First-principles data

When a freestanding (110)-oriented film of rocksalt MgO (Fm-3m, 10 cation layers thick) ((2×2) surface cell of 50 Å², 7 H<sub>2</sub>O adsorbed per side) is calculated with r2SCAN on r2SCAN+rVV10 geometries (remark: not checked against measurements), the energy relative to the bulk rock salt (Fm-3m) phase and free H2O at 0 K is -170.3 meV per cation.